{"compound": "interstitial F at the Σ3 (112)[1-10] symmetric tilt grain boundary in CsCl-type IrAl", "system": "most stable site, one solute atom per 0.88 nm²", "method": "r2SCAN", "nearest Al neighbour distance from the F solute [angstrom]": 1.74, "nearest Ir neighbour distance from the F solute [angstrom]": 2.39, "Bader charge of the F solute [e]": -1.05, "atomic volume of the F solute (Voronoi) [Å^3]": 10.4}